First-principles data

* (001)-oriented HfTaC2 surface (P4/nmm), 9.0 Å slab: GGA-PBEsol work function 3.49 eV
* Ta2WMn (P4/mmm), (110) surface, 4.4 Å film: WC work function 4.61 eV
* NbWGe2Si2 (C2/m), (100) surface, 12.2 Å film: optB88-vdW work function 4.40 eV
* Zr5RuCo4 (P4/mmm), (110) surface, 9.0 Å film: r2SCAN+rVV10 work function 4.07 eV